DFT results

* bare (0001) face of ruthenium, reaction Al(iBu)3 → C12H26Al* + H* (by C-H scission; Al(iBu)3 = triisobutylaluminium), 1.57 nm² cell: r²SCAN+rVV10 (remark: not checked against measurements) reaction energy from the separated reactants to the adsorbed products, with the surface annealed -3.63 eV
* amorphous In-Ga-Zn oxide (In:Ga:Zn = 5:1:3), Zn atom (neighbours O at 1.93, 2.01, 2.09 and 2.17 Å; nearest metal Zn at 2.92 Å; 2.03 Å from the defect) at an O vacancy (charge +2; the missing O was bonded to 1 In, 1 Ga and 2 Zn; nearest metals Zn at 2.0 Å, Zn at 2.3 Å, In at 2.6 Å, Ga at 2.9 Å and Ga at 3.2 Å): r2SCAN (remark: not checked against measurements; a learned potential made the glass; includes a lasting rearrangement of the glass; without the cell's charged background, about 0.2 eV higher per unit of positive charge; with the core hole its sign may differ) initial-state Zn 1s binding energy relative to the average for zinc in the defect-free film 0.68 eV, initial-state Zn 1s core-level binding energy shift relative to the same atom in the defect-free structure 0.65 eV
* gaseous HfOI2⁺, doublet, cation of: diiodooxohafnium: ωB97X-D3(BJ) zero-point energy correction 0.110 eV
* bare (110) face of tungsten, reaction Ta(NMe2)5 → Ta(NMe2)4* + NMe2* (Ta(NMe2)5 = pentakis(dimethylamido)tantalum), 1.13 nm² cell, gas at 10 Pa: transition-state theory on rev-vdW-DF2//r²SCAN+rVV10 (remark: this method missed its lab check on sticking probabilities) log10 of the backward rate constant (s⁻¹) at 250 °C -3.9, log10 of the reactive sticking probability at 250 °C 0.0
* wurtzite-type AlN(0001) capacitor with Si-terminated CoSi2(001) electrodes at zero bias, 8 cation planes thick, fluorite-type CoSi2 strained to fit the film, abrupt single-domain model: PBEsol on r²SCAN+rVV10 geometries (remark: the same calculation in HSE06 missed its lab check; an electrode reconstructed) n-type SBH (polarization away from the interface) 1.15 eV, electron barrier Φ_e at the interface with positive bound polarization charge 2.21 eV, p-type SBH (polarization away from the interface) 3.10 eV, p-type Schottky barrier with polarisation pointing towards the interface 2.03 eV
* TiN(100) (clean surface), reaction Ru(tmm)(CO)3 → Ru(tmm)(CO)2* + CO* (Ru(tmm)(CO)3 = tricarbonyl(trimethylenemethane)ruthenium) at a full inhibitor layer of hexanethiol (bound by HexSH → C6H13S* + ½ H2; 5.6 per nm²), 1.78 nm² cell, gas at 10 Pa: transition-state theory on rev-vdW-DF2//r²SCAN+rVV10 (remark: not checked against measurements; from a constrained structure, not a true saddle; its electronic state is in doubt; other bonds change too; the final products' energy is unknown; with estimated vibrations) log10(net TOF / s⁻¹) at 150 °C, without competing reactions -87.1, log10(net TOF / s⁻¹) at 250 °C, without competing reactions -70.9, log10(net TOF / s⁻¹) at 350 °C, without competing reactions -59.9
* amorphous SiO2 with 4.1 OH per nm², C atom (in C3H7ClSi; bonded to 2 H, C and Si) of the adsorbed product of the step O-H* + O-Si(nPr)Cl2* → (O)2Si(nPr)Cl* + HCl (earlier: Si(nPr)Cl3 binds at O-H and loses Cl as HCl), coverage 0.69 per nm²: r²SCAN on r²SCAN+rVV10 geometries (remark: one small patch, and a learned potential made the glass; the surface is metastable, as it has a lower form; the product may have lower forms) ground-state QTAIM charge of C -0.70 e, final-state partial charge on C from Bader analysis, including the charge of the core hole -1.41 e, increase in the adsorbate's Bader electron population with the core hole (an overestimate of the charge transfer) 0.12
* an antiparallel bilayer of MoSi2N4 in AbBcBbA CbBaBbC stacking, sites lettered from the bottom, anions in capitals: r²SCAN+rVV10 interlayer gap Δz between the interfacial atomic planes 3.110 Å, interlayer shear phonon frequency with the layers treated as rigid 10.0 cm⁻¹, layer-breathing phonon frequency with the layers treated as rigid 31.8 cm⁻¹